When the reactant complex of the gas-phase oxygen transfer Ir(C2H4)(acac) + N2O → IrO(C2H4)(acac) + N2 (singlet; acac: acetylacetonate) is calculated with ωB97X-D3(BJ), the length of the N–O bond that is cleaved in the reaction is 1.19 Å, the N–O Mayer BO (bond cleaved in the reaction) is 1.81, the separation of the iridium and oxygen atoms between which the reaction forms a bond is 4.24 Å and the MBO of the Ir–O bond that forms in the reaction is 0.06.
We ran ωB97X-D3(BJ) on the transition state of the gas-phase oxygen transfer Ir(hfac)(CO)2 + N2O → IrO(hfac)(CO)2 + N2 (singlet path, step 1 of 2; hfac: hexafluoroacetylacetonate) and found that its length of the N–O bond that is cleaved in the reaction is 1.64 Å, its N–O Mayer BO (bond cleaved in the reaction) is 0.54, its separation of the iridium and oxygen atoms between which the reaction forms a bond is 2.18 Å and its MBO of the Ir–O bond that forms in the reaction is 0.54.
We ran ωB97X-D3(BJ) on the transition state of the gas-phase oxygen transfer Ir(EtCp)(CO) + N2O → IrO(EtCp)(CO) + N2 (triplet path) and found that its length of the N-O bond being cleaved is 1.30 Å, its Mayer bond order of the scissile nitrogen–oxygen bond is 1.19, its Ir-O distance (forming bond) is 2.37 Å and its MBO(Ir···O) for the bond being formed is 0.30.